tetragonal UThF9 (space group No. 89); r²SCAN+U; formation energy -3.99 eV/atom
monoclinic TcCl4 (space group No. 13); r²SCAN+rVV10; largest atomic moment 1.86 μB; magnetisation 0.00 T; lead of parallel spins over the best other order -14 meV per magnetic atom
ε-FeO2H; r²SCAN+rVV10; density 4.51 g/cm³; energy above competing phases 1 meV/atom; cohesive energy 4.72 eV/atom; vs expt.: FeO2H (goethite, Pnma): density = 4.2 g/cm³ (average for mineral)
tetragonal MoIrO4 (space group No. 113); PBE; net magnetic moment 0.00 μB/atom
cubic CuMn2ReH6 (space group No. 225); r²SCAN+rVV10; net magnetic moment 0.00 μB/atom
tetragonal FeLaSi (space group No. 129); r²SCAN+rVV10; volume 20.3 Å³/atom
scheelite-type LuLiF4; HSE06; theoretical band gap 9.97 eV; vs expt.: band gap = 11.0 eV (scheelite)
tetragonal BeAg2SiO4 (space group No. 82); PBEsol; formation energy -1.76 eV/atom
rhombohedral EuRbAs2O7 (space group No. 160); r2SCAN; volume 19.6 Å³/atom
orthorhombic Ir3Lu2Si5 (space group No. 72); r2SCAN; density 10.99 g/cm³; energy above competing phases -18 meV/atom; cohesive energy 6.32 eV/atom; states at Fermi level 0.31 per eV per atom
tetragonal FeMn2Cr5 (space group No. 123); r2SCAN; largest atomic moment 3.20 μB; magnetisation 0.68 T; size of the spin polarisation at Fermi level 64 %
ilmenite-type SnMnO3; r²SCAN+U; formation energy -1.98 eV/atom